First-principles data

Compound; Symmetry; Case; Theory; Result
monoclinic yttrium copper sulfide (YCuS2); C2/m; -; HSE12s; lowest Γ-point phonon frequency excluding acoustic modes (imaginary reported as negative) 75.30 1/cm
cubic intermetallic WIrNi4; F-43m; -1.5% equibiaxial strain in (001); LAK; calculated E_gap 0.00 eV
Cu3In2; Cmce; -; PET-OMAD-S (machine-learned potential); volume 15.9 A^3/atom
cubic intermetallic ZrPdCuIn; F-43m; -; GGA-PBEsol; volume 16.8 A^3/atom